A nearest-neighbor C_O–Ta_Hf pair in m-hafnium oxide (charge -1, on the O site with 4 Hf at 2.14 to 2.25 Å, atom: Ta with 1 C at 1.96 Å and 6 O at 2.02 to 2.28 Å, part of the defect) was studied in r2SCAN ΔSCF (remark: such values missed their lab check, which had only other elements; the frozen core may make Ta's shifts 10 to 20% too large), where its Ta 4f core-level binding energy shift relative to substitutional Ta on the Hf site in charge state +1 equals -2.12 eV, its Ta 4f initial-state CLS vs. Ta_Hf (q = +1) equals -1.79 eV and its core-hole screening contribution to the Ta 4f binding-energy shift with respect to substitutional Ta_Hf with charge +1 equals -0.33 eV.
Within PBEsol ΔSCF on r2SCAN geometries, a Ta atom (bonded to 1 O at 2.02 Å and 5 N at 2.14 to 2.34 Å; bonded to the added O; 4.3 Å into the electrode from the electrode's other outer plane) at interstitial O (3.3 Å into the electrode from the electrode's outer plane) in a stack of amorphous Al2O3 between TaN(001) electrodes with 4.8 more O per nm² (remark: atoms' shifts narrowly missed their lab check; one small model of the interface; the stack has a lower, rebuilt form; includes a wider rearrangement of the stack) is found to have a Ta 4f core-level shift (CLS) referenced to the same atom in the defect-free cell of 0.06 eV, an initial-state Ta 4f binding energy shift relative to the same atom in the defect-free structure of 0.07 eV and a final-state contribution to the Ta 4f core-level shift relative to the same atom without the defect of -0.01 eV.
A Ta atom (bonded to 5 N at 2.06 to 2.38 Å; 2.1 Å from the defect's centre; in the electrode's outer plane) at an O vacancy (1.9 Å into the monoclinic HfO2(001) from the electrode's outer plane) in a stack of m-phase HfO₂(001) contacted on both sides by TaN(001) was studied in LAK ΔSCF on r2SCAN geometries (remark: atoms' shifts narrowly missed their lab check; one small model of the interface; the stack has a lower, rebuilt form; atoms move off their sites), where its Ta 4f core-level shift (CLS) referenced to the same atom in the defect-free cell equals -0.24 eV.